bismuth monotelluride (space group No. 166), (0001)-plane biaxial strain: +1.5%
functional: GFN1-xTB (tight binding)
remark: doubtful: it relaxed to a cell whose proportions differ from the given one's by over 8%
energy relative to the unstrained structure: 2.574 meV per atom
average in-plane stress (σ<sub>xx</sub> + σ<sub>yy</sub>)/2 (tensile > 0): 0.725 GPa

GaAlNP (space group No. 156), (0001)-plane biaxial strain: +1%
functional: PET-OMAD-S+D3(BJ) (machine-learned potential)
mean atomic volume: 14.8 A^3/atom

SnPbSi<sub>6</sub> (space group No. 160)
functional: PET-OMat-S (machine-learned potential)
elastic modulus C<sub>44</sub>: 32.43 GPa
Poisson's ratio (Hill): 0.262
polycrystalline longitudinal sound velocity: 5.185 km/s
aggregate shear-wave velocity V<sub>S</sub>: 2.943 km/s
Debye temperature from elastic wave velocities: 336.4 K

FeZnO<sub>2</sub> (space group No. 12)
functional: revPBE
remark: not the ground state
mean atomic volume: 10.3 A^3/atom

iron(II) selenide (space group No. 186)
functional: DFT (LDA)
net magnetic moment μ: 0.59 μB/atom

Al<sub>2</sub>SeS (space group No. 187), (0001)-plane biaxial strain: +0.75%
functional: PBE+D3(BJ)
remark: without LO-TO splitting
maximum zone-center phonon frequency (no LO-TO splitting): 479 cm⁻¹

RhCo (space group No. 187), (10-10)-plane biaxial strain: -1.2%
functional: SevenNet-l3i5 (machine-learned potential)
remark: without LO-TO splitting
maximum zone-center phonon frequency (no LO-TO splitting): 327 cm⁻¹

Mg<sub>3</sub>ZnO<sub>4</sub> (space group No. 166), (10-10)-plane biaxial strain: -2.25%
functional: PET-OMat-S+D3(BJ) (machine-learned potential)
energy relative to the unstrained structure: 11.19 meV per atom
average in-plane stress (σ<sub>xx</sub> + σ<sub>yy</sub>)/2 (tensile > 0): -8.680 GPa

MnZr2O5 (space group Cmcm)
functional: DFT-r2SCAN
net magnetic moment μ: 0.00 μB/atom

Cd3SSeTe (space group P3m1)
functional: DFT-PBEsol
remark: doubtful
elastic modulus C<sub>44</sub>: 12.64 GPa
Poisson's ratio (Hill): 0.384
polycrystalline longitudinal sound velocity: 3.472 km/s
aggregate shear-wave velocity V<sub>S</sub>: 1.507 km/s
Debye temperature from elastic wave velocities: 164.9 K

PdMn<sub>2</sub> (space group No. 164)
functional: DFT-r2SCAN
remark: not the ground state
near-Fermi-level density of states (DOS, window half-width ≈ 0.2 eV): 0.486 states/eV per atom
Fermi-surface average of v<sub>F</sub>: 4.446 10⁵ m/s
spin polarization near the Fermi level: -38.76 %
maximum local spin moment: 3.765 Bohr magnetons

Sr<sub>4</sub>Al<sub>2</sub>TaNbO<sub>12</sub> (space group No. 139)
functional: r2SCAN+rVV10
elastic modulus C<sub>33</sub>: 305.4 GPa
elastic modulus C<sub>44</sub>: 122.5 GPa